Within HISS, an As vacancy near the interface of Al2O3 on As-terminated GaAs(001) (6.5 Å into the GaAs from interface 1, the upper As-terminated (001) face of GaAs against Al2O3, at a site bonded to 4 Ga) (remark: one site in one model; the defect moves or rebonds away from this site; not converged with the cell's size; the same calculation in HSE06 missed its lab check) is found to have an effective correlation energy U (charge -1) of 0.29 eV and an effective correlation energy U (charge -2) of -0.52 eV. Within LAK on r2SCAN geometries, the O atom (of those within 4 Å) whose 1s level changes most at an O vacancy holding two H (charge 0) in a-In-Zn-O (cation ratio In:Zn = 1:5) (remark: such values missed their lab check; a learned potential made the glass) is found to have a size of the quadrupole coupling C_Q of ¹⁷O (mean over 6 sites) of 3.47 MHz, a size of the quadrupole coupling C_Q of ¹⁷O (lowest of 6 sites) of 2.09 MHz, a size of the quadrupole coupling C_Q of ¹⁷O (highest of 6 sites) of 4.29 MHz and a scatter (1σ) of the size of the quadrupole coupling C_Q of ¹⁷O (over 6 sites) of 0.96 MHz.